Simulation summary

Random vacancies on the Al sublattice of Al3Ni2 [No. 164] (3.0 defects per 100 lattice sites, i.e. 5% of the Al sublattice) was studied in PBEsol, where its density of states at the Fermi level equals 0.31 states/(eV atom).
A freestanding (100) thin film (t = 0.76 nm) of Rh [No. 225] (4 layers of atoms, upper face decorated with ordered fluorine adatoms at an areal density of 6.9 nm⁻²) was studied in PBEsol on rescaled r²SCAN geometries (remark: functionals differ widely on its moments), where its density of states at the Fermi level (per atom of the conductor) equals 1.68 states/(eV atom).
Within PBEsol on rescaled r²SCAN geometries, a free-standing 3.06 nm thick (111) film of TiN [Fm-3m] (25 atomic layers, both faces Ti-terminated) is found to have a density of states at the Fermi level of 0.423 states/(eV atom).
A free-standing wire, 0.56 nm across and running along [001], of TiSi2 [No. 70] (axes chosen so that a < b < c, 15-atom Ti5Si10 repeat unit) was studied in RPBE on rescaled r²SCAN geometries (remark: partly reconstructed from the ideal cut), where its density of states at the Fermi level (broadened, with the Fermi level inside its gap) equals 0.310 states/(eV atom).
Within LDA on PBEsol geometries, randomly distributed C interstitials in Ru [No. 194] (N_defects/N_sites = 6.2/100) is found to have a density of states at the Fermi level of 0.77 states/(eV atom).
Within PBEsol on rescaled r²SCAN geometries, a freestanding (110) thin film (t = 1.21 nm) of AlNi [No. 221] (6 layers of atoms, upper face decorated with ordered nitrogen adatoms at an areal density of 8.6 nm⁻²) is found to have a density of states at the Fermi level (per atom of the conductor) of 0.516 states/(eV atom).
amorphous ScAl (melt-quenched) was studied in PBEsol (remark: not fully relaxed; a learned potential made the glass), where its density of states at the Fermi level equals 0.90 states/(eV atom) and its energy above the Pm-3m crystal equals 0.182 eV/atom.
Within PBEsol, random vacancies on the Si sublattice of IrSi [No. 62] (6.0 defects per 100 lattice sites, i.e. 12% of the Si sublattice) (remark: a cell changed shape, which a film might not allow) is found to have a density of states at the Fermi level of 0.29 states/(eV atom).